DFT results

Task: estimate the r2SCAN result for Cl at the Σ3 (111)[1-10] symmetric tilt grain boundary in fcc Cu (most stable site, one solute atom per 0.66 nm²).
Answer: nearest Cu neighbor distance of the Cl solute 2.58 angstrom, Q_Bader(Cl solute) -0.60 e and Voronoi cell volume of the Cl solute 12.6 Å3